DFT results

When Mg on Si's site next to a vacancy of Si in 4H-SiC (P63mc) (on the quasi-cubic site of Si and the quasi-cubic site of Si, net spin 1 μB at charge -1 and 2 μB at charge -2, in a metastable form at charge -2) is calculated with HISS (remark: the same atoms are lower as another defect; may be a broken-symmetry spin state; the spin is unsure; the pair isn't bound at some charges; such values missed their lab check), the emission width at 0 K (electron capture at charge -1) is 0.33 eV and the emission width at 0 K (hole capture at charge -2) is 0.45 eV.
We ran HSE06 on phosphorus on the aluminum site in wurtzite aluminum nitride (N↑ − N↓ equivalent to 1 μB at q = -3 and 0 μB at q = -4) (remark: one charge is never the lowest (negative U); an unsure charge correction; such values missed their lab check) and found that its emission width at 0 K (hole capture at charge -4) is 0.53 eV.